DFT results

hexagonal Nb3Se2S4 (No. 187)
functional: PBE
density: 4.53 g/cm³
energy above competing phases: 21 meV/atom
cohesive energy: 5.26 eV/atom
states at Fermi level: 0.97 per eV per atom

NV⁻ defect in diamond containing 2.5% carbon-13 and strained by (+1, +1, +1)%
functional: r2SCAN with core polarisation
contact coupling a of ¹³C at C1: 141 MHz